| crystal | case | method | remark | result |
|---|---|---|---|---|
| clean (111) surface of copper | surface Cu atom (bonded to H and 9 Cu, and to B of the adsorbate; 0.1 Å above the adsorbate-free surface's top heavy atom) beside the adsorbed product of the step BH3 → BH2* + H*, coverage 1.14 × 10¹⁴ cm⁻² | RPBE ΔSCF on r2SCAN+rVV10 geometries | its lab check passed, but had no case like this; the product may have lower forms | binding energy of the Cu 2p3/2 photoemission line (zero at the Fermi level, calibrated using one measured line) 933.02 eV; Cu 2p3/2 chemical shift referenced to the substrate's own Cu 2p3/2 line 0.21 eV |
| clean Cu2O(111) | surface Cu atom (bonded to H and O, and to Si of the adsorbate; 0.6 Å below the adsorbate-free surface's top heavy atom; one of 2 alike) beside reacted Si2H6 (split into SiH3 (on Cu and O) and SiH3 (on Cu)), coverage 0.81 × 10¹⁴ cm⁻² | PBEsol ΔSCF on r2SCAN+rVV10 geometries | its lab check passed, but had no case like this; another termination may be more stable; the surface is metastable, as it has a lower form; includes a rearrangement of the slab; its calibration, in a metal, may not carry over; other products may be lower; less sure for a transition metal in a compound | Cu 2p3/2 core ionization energy (relative to the vacuum level of the surface with no adsorbate, calibrated using one experimental peak) 938.30 eV |